When the Hf₄CuSi₄/GaAs(001) interface is calculated with r2SCAN with HSE06 band edges (remark: this method failed its lab check), the electron injection barrier is 0.73 eV and the hole injection barrier is 0.49 eV. When I4/mmm ZrH2(101) on Pm-3m LaAlO3(110) is calculated with r2SCAN+rVV10 (remark: this method failed a lab check: work of separation), the work of separation per unit area is 1.59 J m-2.